Calculated properties

DFT (r2SCAN) gives Al2CuIr2MnV2 (P-4m2, No. 115) an avg. Bader charge (V) of 1.12 e, an avg. Bader charge (Mn) of 0.12 e, an avg. Bader charge (Ir) of -2.88 e, an avg. Bader charge (Cu) of -0.45 e and an avg. Bader charge (Al) of 1.93 e. DFT (r2SCAN) predicts that RuRaTeO6 (P312, No. 149) has a Bader volume averaged over Ra sites of 30.2 Å³, a Bader volume averaged over Ru sites of 11.1 Å³, a Bader volume averaged over Te sites of 9.1 Å³ and a Bader volume averaged over O sites of 15.4 Å³. r2SCAN+rVV10 shifted to the HSE06 gap predicts that AgLiAt2 (P3m1, No. 156) has an index of refraction at 589 nm for light polarized perpendicular to the c-axis of 2.30 and a refractive index at 589 nm for light polarized along c of 2.25. DFT (r2SCAN) gives ZrTiIr2 (P4/mmm) a total spin moment M_spin with spin–orbit coupling (SOC) of 0.16 μB per formula unit.